NZP-type RbZr2P3O12, O vacancy, Wyckoff site 36f, x = 0.03, y = 0.2, z = 0.9, optimal growth conditions for forming this defect; r2SCAN with HSE06 band edges; formation energy with Fermi level in mid gap 1.54 eV
WCoLa3O6S3 (space group P63/m), O vacancy, at the allowed chemical potentials that minimize its formation energy; r2SCAN with HSE06 band edges (remark: further charges may be stable); formation energy with Fermi level in mid gap 0.77 eV
2H-NiBaO3, O vacancy, at the allowed chemical potentials that minimize its formation energy; r2SCAN with HSE06 band edges; formation energy with Fermi level in mid gap 0.41 eV
K3B6O10Br (space group R3m), Br self-interstitial, at the allowed chemical potentials that minimize its formation energy; r2SCAN with HSE06 band edges; formation energy with Fermi level in mid gap 2.72 eV
InAlP2 (space group I-42d), interstitial H, in the growth that favours it most; r2SCAN with HSE06 band edges; formation energy with Fermi level in mid gap 1.88 eV
Rb2Cd(SeO3)2 (space group R-3m), O vacancy, in the growth that favours it most; r2SCAN with HSE06 band edges; formation energy with Fermi level in mid gap 1.43 eV
kesterite ZnCu2GeS4, antisite Zn on the Cu sublattice, lattice site 2a (0 0 0), growth environment most favourable for its incorporation; r2SCAN with HSE06 band edges (remark: further charges may be stable); formation energy with Fermi level in mid gap 0.62 eV
Te (space group R-3), interstitial Li, at the allowed chemical potentials that minimize its formation energy; r2SCAN+rVV10 with HSE06 band edges; formation energy with Fermi level in mid gap 0.04 eV
rock-salt LiH, Cr-on-Li substitution, at the allowed chemical potentials that minimize its formation energy; r2SCAN with HSE06 band edges; formation energy with Fermi level in mid gap 0.42 eV
MgBa4Si2N6 (space group Fddd), Li-on-Mg substitution, at the allowed chemical potentials that minimize its formation energy; r2SCAN with HSE06 band edges; formation energy with Fermi level in mid gap 0.48 eV
ZrMgN2 (space group I41/amd), Mg vacancy, at the allowed chemical potentials that minimize its formation energy; r2SCAN with HSE06 band edges; formation energy with Fermi level in mid gap 3.77 eV
ScInF4 (space group C2/c), F vacancy, site 8f at 0.11 0.1 0.94, in the growth that favours it most; r2SCAN with HSE06 band edges (remark: further charges may be stable); formation energy with Fermi level in mid gap 1.81 eV